Relaxed structures from a DFT study of the reaction Ir(CH2CHCH2)3* → Ir(CH2CHCH2)2(CH2CCH2)* + H* on Ir(111) precovered with 3.7 NH per nm²

They can include metastable forms and reference structures, such as a clean host or a free molecule. Learned potentials proposed many of the starting structures, and made any amorphous part.

A slab (H6Ir150N6), relaxed in rev-vdW-DF2 with the first 100 atoms held:
162
Lattice="13.643 0 0 -6.8215 11.8152 0 0 0 32.5" pbc="T T F"
Ir 1.364 0.788 6
Ir 4.093 0.788 6
Ir 6.821 0.788 6
Ir 9.55 0.788 6
Ir 12.279 0.788 6
Ir 0 3.151 6
Ir 2.729 3.151 6
Ir 5.457 3.151 6
Ir 8.186 3.151 6
Ir 10.914 3.151 6
Ir -1.364 5.514 6
Ir 1.364 5.514 6
Ir 4.093 5.514 6
Ir 6.822 5.514 6
Ir 9.55 5.514 6
Ir -2.729 7.877 6
Ir 0 7.877 6
Ir 2.729 7.877 6
Ir 5.457 7.877 6
Ir 8.186 7.877 6
Ir -4.093 10.24 6
Ir -1.364 10.24 6
Ir 1.364 10.24 6
Ir 4.093 10.24 6
Ir 6.822 10.24 6
Ir 0 0 8.228
Ir 2.729 0 8.228
Ir 5.457 0 8.228
Ir 8.186 0 8.228
Ir 10.914 0 8.228
Ir -1.364 2.363 8.228
Ir 1.364 2.363 8.228
Ir 4.093 2.363 8.228
Ir 6.822 2.363 8.228
Ir 9.55 2.363 8.228
Ir -2.729 4.726 8.228
Ir 0 4.726 8.228
Ir 2.729 4.726 8.228
Ir 5.457 4.726 8.228
Ir 8.186 4.726 8.228
Ir -4.093 7.089 8.228
Ir -1.364 7.089 8.228
Ir 1.364 7.089 8.228
Ir 4.093 7.089 8.228
Ir 6.821 7.089 8.228
Ir -5.457 9.452 8.228
Ir -2.729 9.452 8.228
Ir 0 9.452 8.228
Ir 2.729 9.452 8.228
Ir 5.457 9.452 8.228
Ir 0 1.575 10.456
Ir 2.729 1.575 10.456
Ir 5.457 1.575 10.456
Ir 8.186 1.575 10.456
Ir 10.914 1.575 10.456
Ir -1.364 3.938 10.456
Ir 1.364 3.938 10.456
Ir 4.093 3.938 10.456
Ir 6.822 3.938 10.456
Ir 9.55 3.938 10.456
Ir -2.729 6.301 10.456
Ir 0 6.301 10.456
Ir 2.729 6.301 10.456
Ir 5.457 6.301 10.456
Ir 8.186 6.301 10.456
Ir -4.093 8.665 10.456
Ir -1.364 8.665 10.456
Ir 1.364 8.665 10.456
Ir 4.093 8.665 10.456
Ir 6.821 8.665 10.456
Ir -5.457 11.027 10.456
Ir -2.729 11.027 10.456
Ir 0 11.027 10.456
Ir 2.729 11.027 10.456
Ir 5.457 11.027 10.456
Ir 1.364 0.788 12.684
Ir 4.093 0.788 12.684
Ir 6.821 0.788 12.684
Ir 9.55 0.788 12.684
Ir 12.279 0.788 12.684
Ir 0 3.151 12.684
Ir 2.729 3.151 12.684
Ir 5.457 3.151 12.684
Ir 8.186 3.151 12.684
Ir 10.914 3.151 12.684
Ir -1.364 5.514 12.684
Ir 1.364 5.514 12.684
Ir 4.093 5.514 12.684
Ir 6.822 5.514 12.684
Ir 9.55 5.514 12.684
Ir -2.729 7.877 12.684
Ir 0 7.877 12.684
Ir 2.729 7.877 12.684
Ir 5.457 7.877 12.684
Ir 8.186 7.877 12.684
Ir -4.093 10.24 12.684
Ir -1.364 10.24 12.684
Ir 1.364 10.24 12.684
Ir 4.093 10.24 12.684
Ir 6.822 10.24 12.684
Ir 0.006 0.006 14.88
Ir 5.442 0 14.917
Ir 8.187 0.011 14.898
Ir -1.361 2.37 14.903
Ir 1.36 2.361 14.932
Ir 4.088 2.362 14.864
Ir 6.818 2.364 14.906
Ir 9.553 2.361 14.91
Ir -0.002 4.722 14.865
Ir 2.727 4.713 14.922
Ir 5.463 4.713 14.908
Ir 8.185 4.724 14.894
Ir 10.913 4.719 14.901
Ir -4.089 7.096 14.899
Ir -1.365 7.088 14.913
Ir 1.361 7.079 14.897
Ir 4.096 7.091 14.892
Ir 6.822 7.094 14.899
Ir -5.454 9.452 14.902
Ir -2.733 9.455 14.861
Ir -0.011 9.457 14.902
Ir 2.726 9.455 14.898
Ir 5.464 9.467 14.914
Ir -4.094 11.811 14.933
Ir 4.103 11.813 14.912
Ir 2.672 1.55 17.147
Ir 10.92 1.569 17.134
Ir 1.361 3.938 17.142
Ir -2.779 6.27 17.055
Ir 2.765 6.326 17.075
Ir 5.461 6.293 17.069
Ir 8.174 6.364 17.079
Ir 6.808 8.62 17.148
Ir 1.362 8.658 17.087
Ir 4.045 8.65 17.083
Ir -2.733 11.013 17.131
Ir 2.688 11 17.072
Ir 0.031 11.064 17.071
Ir 5.465 1.533 17.164
Ir 8.182 1.546 17.159
Ir 0.011 1.582 17.164
Ir 9.591 3.943 17.165
Ir -1.405 3.967 17.151
Ir 4.098 3.996 17.154
Ir 6.824 3.982 17.166
Ir 0.014 6.365 17.166
Ir -4.09 8.618 17.164
Ir -1.304 8.642 17.174
Ir -5.443 11.028 17.165
Ir 5.377 10.982 17.301
N 12.263 0.858 18.438
N 4.075 2.369 18.354
N 8.194 3.156 18.392
N -0.007 4.757 18.376
N -2.704 9.433 18.384
N 6.871 10.168 18.417
H 4.063 2.375 19.378
H 8.204 3.148 19.415
H -0.003 4.769 19.401
H -2.693 9.437 19.409
H 6.888 10.126 19.441
H 12.239 0.894 19.461
